{"formula": "NiAl", "sg": "No. 221", "case": "Mo solute, Δμi ≤ 0 and vacancy E_f ≥ 0 as the only bounds on the rich limits, no limits from other compounds", "xc": "r2SCAN", "remark": "this method missed its lab check", "equilibrium activation energy of diffusion by Al vacancies, from its most stable site (Ni-rich) [eV]": 2.87, "equilibrium activation energy of diffusion by Al vacancies, from its most stable site (Al-rich) [eV]": 5.21}
{"formula": "TiAl3", "sg": "No. 139", "case": "Si solute, Δμi ≤ 0 and vacancy E_f ≥ 0 as the only bounds on the rich limits, no limits from other compounds", "xc": "RPBE on r2SCAN geometries", "remark": "the same calculation in r2SCAN missed its lab check; this route is in doubt", "equilibrium activation energy of diffusion by Al vacancies, from its most stable site (Ti-rich) [eV]": 2.62, "equilibrium activation energy of diffusion by Al vacancies, from its most stable site (Al-rich) [eV]": 3.14}